Compound	Case	Theory	Remark	Peak cross-section of the O K-edge absorption (1st of 2 peaks) [Mb]	Peak cross-section of the O K-edge absorption (2nd of 2 peaks) [Mb]
low-density a-InGaZnO₄ (ρ = 5.24 g/cm³)	O atom (of a hydroxyl; neighbours In at 2.14 Å (which has 5 O), In at 2.16 Å (5 O), Zn at 2.26 Å (5 O); H at 0.984 Å; 0.98 Å from the defect) at interstitial H (charge +1; as a hydroxyl; nearest metals In at 2.6 Å, Zn at 2.6 Å, Ga at 2.7 Å, In at 2.8 Å and Zn at 2.8 Å), 1 eV line broadening, absolute energy scale set by the measured peak of ZnO	r²SCAN with half a core hole	not checked against measurements; a learned potential made the glass	0.90	1.17